{"formula": "MnSe", "sg": "#166", "case": "neutral missing manganese atom (7-fold site), 24-atom simulation cell", "xc": "HSE06 hybrid DFT", "remark": "not the ground state", "total magnetization of the cell [μ_B]": 53, "largest atomic spin magnetic moment [μ_B]": 4.521}